formula & case & method & remark & nuclear quadrupole coupling constant C_Q of ¹⁷O [MHz] & asymmetry η$_{Q}$ of the quadrupole coupling tensor \\
\hline
a-InGaZnO$_{4}$ cooled at a rate of 3 × 10¹² K/s & O atom (bonded to 1 In, 1 Ga and 2 Zn; 3.26 Å from the defect) at interstitial H (charge -1; as H on metal; nearest metals Zn at 1.8 Å, In at 1.9 Å, Zn at 2.5 Å, In at 3.4 Å and Zn at 3.5 Å) & DFT (r2SCAN) & such values missed their lab check; a learned potential made the glass; usually not the lowest form at this charge; includes a lasting rearrangement of the glass & -2.59 & 0.69 \\